First-principles data

At the PBEsol level, Mg2SiO4 (Fd-3m) (+1.6% biaxial strain in the (001) plane, other dimensions held) shows an E(ε) − E(0) of 5.827 meV/atom and a mean in-plane stress σ∥ (positive = tensile) of 6.434 GPa.

At the PET-OMat-S (machine-learned potential) level, BeCdSSe (P3m1) ((0001)-plane biaxial strain: -1.2%) shows an E(ε) − E(0) of 1.888 meV/atom and a mean in-plane stress σ∥ (positive = tensile) of -1.190 GPa.

At the PBEsol level, RbYS2 (R-3m) ((0001) in-plane biaxial strain of +1.6%, no out-of-plane cell relaxation) shows an E(ε) − E(0) of 4.638 meV/atom and a mean in-plane stress σ∥ (positive = tensile) of 1.730 GPa.

According to PET-OMat-S+D3(BJ) (machine-learned potential), B2AsSb (R3m) (uniaxial strain ε = -3% along [0001]) has an E(ε) − E(0) of 12.36 meV/atom and a uniaxial stress (tension positive) of -8.305 GPa.

At the PBE level, rock-salt CaSe (Fm-3m) (+2% biaxial strain in the (001) plane, other dimensions held) shows an E(ε) − E(0) of 7.027 meV/atom and a mean in-plane stress σ∥ (positive = tensile) of 2.193 GPa.

According to PBE, zinc(II) selenide (uniaxial strain ε = -0.8% along [001]) has an E(ε) − E(0) of 0.203 meV/atom and a uniaxial stress (tension positive) of -0.331 GPa.

At the PET-OMAD-S (machine-learned potential) level, antifluorite Na2Se (Fm-3m) (+3% uniaxial strain along [001]) shows an E(ε) − E(0) of 2.573 meV/atom and a uniaxial stress (tension positive) of 1.088 GPa.

At the bond-order (force field) level, zinc-blende cadmium selenide (F-43m) ((001)-plane biaxial strain: +1%) shows an E(ε) − E(0) of 1.061 meV/atom and a mean in-plane stress σ∥ (positive = tensile) of 0.606 GPa.

At the PET-MAD-S 1.6 (machine-learned potential) level, kotulskite (PdTe) (P63/mmc) (-0.75% biaxial strain in the (0001) plane) shows an E(ε) − E(0) of 0.782 meV/atom and a mean in-plane stress σ∥ (positive = tensile) of -0.634 GPa.

At the GFN1-xTB (tight binding) level, ordered AlP0.5As0.5 (P-4m2) ((001)-plane biaxial strain: +1.5%) shows an E(ε) − E(0) of 2.699 meV/atom and a mean in-plane stress σ∥ (positive = tensile) of 1.314 GPa.

According to PBEsol, rhombohedral aluminium carbide (uniaxial strain ε = +1.5% along [0001]) has an E(ε) − E(0) of 2.759 meV/atom and a uniaxial stress (tension positive) of 5.193 GPa.

At the optB88-vdW level, InBPSb (R3m) ((0001)-plane biaxial strain: +3%) shows an E(ε) − E(0) of 18.04 meV/atom and a mean in-plane stress σ∥ (positive = tensile) of 3.942 GPa.